Computed values

[HSE06@PBE] wurtzite aluminum monophosphide, (10-10) surface plane, 13.4 Å film: ionization energy = 6.12 eV
[GGA-PBE] CdI2 (cadmium diiodide), isolated sheet, under +2.25% of biaxial strain in its plane: ionization energy = 6.42 eV
[HSE] ZrTi3O8 in Cmmm, (010) surface, 9.8 Å film: ionization energy = 8.12 eV
[SCAN] Ga2AlP3 in #44, (100) surface plane, 5.8 Å film: ionization energy = 5.77 eV
[LDA] TaNbO5 in #11, (010) surface plane, 7.7 Å film: ionization energy = 6.62 eV
[GGA-PBEsol] SrMgSe2 in #123, (110) surface plane, 5.9 Å film: ionization energy = 4.77 eV
[GGA-PBE] In3Ga2P4As in #160, (11-20) surface plane, 8.2 Å film: ionization energy = 5.19 eV
[r²SCAN] cubic potassium tetrahydridoborate in #216, (110) surface plane, 9.5 Å film: ionization energy = 6.81 eV
[HSE] BiSb3Te6 in #8, isolated sheet, 2 layers: ionization energy = 4.88 eV
[r2SCAN+D3(BJ)] BiSbSTe2 in R3m, sheet, 2 layers (remark: doubtful): ionization energy = 6.05 eV
[GGA-PBE] InGa2As3 in Imm2, (010) surface, 6.2 Å film: ionization energy = 5.00 eV
[GGA-PBEsol] MgSn5O6, isolated sheet (remark: doubtful): ionization energy = 5.40 eV
[GGA-PBEsol] ordered Si1.5Ge0.5C in #20, (110) surface plane, 13.6 Å film: ionization energy = 4.77 eV
[HSE06@PBE] BP (boron monophosphide), thin (110)-oriented layer, about 10 Å thick, with As for the outermost P: ionization energy = 5.63 eV
[LDA] InAl3AsBi3 in #8, (010) surface plane, 11.1 Å film: ionization energy = 4.70 eV
[LDA] W2MoS3Se3 in #8, isolated sheet, 1 layer (remark: doubtful): ionization energy = 5.63 eV
[LDA] 1T-SnSSe, isolated sheet, 4 layers (remark: doubtful): ionization energy = 5.81 eV
[HSEsol] K5Ba2Sb3 in #139, (100) surface plane, 11.6 Å film: ionization energy = 2.66 eV
[WC] ordered Ga0.5Al0.5N in #160, (11-20) surface plane, 7.9 Å film: ionization energy = 5.65 eV
[HSEsol] Sb2Se2Te in R-3m, sheet, 2 layers: ionization energy = 5.41 eV
[GGA-PBE] BiSbTe3, isolated sheet: ionization energy = 5.23 eV
[GGA-PBEsol] Al2O3 (aluminium oxide) in #60, (010) surface plane, 7.2 Å film: ionization energy = 6.38 eV
[r²SCAN] diamond cubic elemental silicon in #227, (111) surface plane, 9.5 Å film, hydrogen-capped: ionization energy = 4.99 eV
[LDA] tetradymite-type Sb2SeTe2 in R-3m, sheet, 2 layers: ionization energy = 5.01 eV